Computed values

Ca3Bi2O (Pbam), (110) surface; r²SCAN; surface formation energy: 0.6 J/m^2
Mg<sub>2</sub>Rh<sub>3</sub>Si (No. 65); r²SCAN; volume: 14 Å^3/atom
(012) Li<sub>3</sub>Cu<sub>8</sub> surface (No. 2); r²SCAN (remark: on (012), O next to Cu and Li, H to Cu); r2SCAN H<sub>2</sub>O* dissociation barrier: 0.78 eV; H<sub>2</sub>O dissociation barrier starting from the gas-phase molecule at the r2SCAN level: 0.11 eV; H<sub>2</sub>O dissociated-state energy with the fragments next to each other (r2SCAN meta-GGA): -1.48 eV; r2SCAN saddle-point energy for H<sub>2</sub>O dissociation: 0.114 eV
CdZn4O5 (I-4m2); r²SCAN (remark: no self-trapped carrier was found); self-trapping energy of the hole polaron: 0.00 eV
Hf<sub>3</sub>ZrN (No. 10); r²SCAN+rVV10; bulk modulus K: 143 GPa
LaRhIn (No. 189); r²SCAN; magnetic moment per atom: 0.0 μB per atom
(110) Fe<sub>4</sub>Co<sub>5</sub> surface (No. 139), slab: large; r²SCAN; r²SCAN adsorption energy of O: -0.84 eV
(310) ε-Ti<sub>2</sub>N surface; r²SCAN; surface formation energy: 2.6 J/m^2
Zr8CO3 (C2/m); r²SCAN; elongation of the Wulff polyhedron: 1.14; Wulff shape flatness: 1.03; average surface energy of the equilibrium crystal shape: 1.74 J/m^2; formation energy at a particle size of 5 nm: -1.388 eV per atom; sphericity of the equilibrium crystal shape: 0.93
Li<sub>5</sub>AlSi<sub>2</sub>O<sub>8</sub> (No. 4); r²SCAN; volume: 10 Å^3/atom
(102) ZnGa<sub>2</sub>SiAs<sub>4</sub> surface (No. 121); r²SCAN+rVV10; surface formation energy: 0.9 J/m^2
BaHf7AsO16 (P1); r²SCAN; calculated density: 8.85 g/cm³; energy relative to competing phases: 124 meV per atom; energy of cohesion: 7.24 eV per atom
Ag2CrF8 (P21/c); r²SCAN; shear modulus: 9 GPa; Young's modulus: 24 GPa
K2HfO3 (P63/mcm); HSE06; calculated band gap: 5.9 eV
Ba3NiIr2O9 (P63/mmc); r²SCAN; formation energy from the elements: -1.9 eV per atom
LaAgCdAs2 (P3m1); r²SCAN; magnetic moment per atom: 0.0 μB per atom
YInTe<sub>2</sub> (No. 166); HSEsol; magnetic moment per atom: 0.0 μB per atom
CaCrO4 (I41/amd); HSE06; calculated lowest direct bandgap: 3.84 eV; calculated density: 3.15 g/cm³; energy relative to competing phases: -94 meV per atom; vs lab value: density = 3.12 g/cm³
LaB<sub>12</sub> (No. 225); r²SCAN; shear modulus: 203 GPa; Young's modulus: 464 GPa
Ca<sub>3</sub>GaN<sub>3</sub> (No. 176); an optimally tuned hybrid (PBE-based); short-range HFX fraction α<sub>SR</sub> (tuned): 16.2 %; spatial spread of the Wannier orbital on which the hybrid functional is tuned: 1.89 Å²
Y2TiN (Immm), (015) surface; r²SCAN; vacuum work function: 3.5 eV
(213) Mo<sub>5</sub>B<sub>3</sub> surface (No. 140); the study of adsorption in HSE06+D4 (starting from r²SCAN's structures); H adsorption energy (HSE06+D4): -1.308 eV
rock salt BaO (No. 225); PBEsol; magnetic moment per atom: 0.0 μB per atom
InSbSe<sub>3</sub> (No. 62), neutral Se vacancy; r²SCAN+rVV10; change in net magnetic moment per vacancy: 0.00 Bohr magnetons
MnCo<sub>2</sub>Ga<sub>4</sub> (No. 123); r²SCAN; volume: 14 Å^3/atom
monoclinic GeAs (C2/m); rev-vdW-DF2; calculated density: 5.17 g/cm³; energy relative to competing phases: -9 meV per atom; vs lab value: density = 5.37 g/cm³ (SiAs type, directly measured density)
CaAu2Ga (Pnma); r²SCAN; shear modulus: 26 GPa; Young's modulus: 70 GPa
SrSn3Se4 (Pm-3m); r²SCAN+rVV10; calculated density: 5.66 g/cm³; energy of cohesion: 3.79 eV per atom; N(E<sub>F</sub>): 0.006 per eV per atom
La3Zn11 (Immm), (112) surface; r²SCAN+rVV10; surface formation energy: 1.3 J/m^2
(100) Nd<sub>5</sub>Ni<sub>2</sub>Sb surface (No. 140), ISPIN = 1; r²SCAN; vacuum work function: 2.9 eV
TlCuZrS3 (Cmcm); r²SCAN+rVV10; calculated density: 5.96 g/cm³; energy relative to competing phases: -34 meV per atom; energy of cohesion: 4.79 eV per atom
Bi<sub>4</sub>GeTe<sub>7</sub> (No. 164); optB86b-vdW; volume: 33 Å^3/atom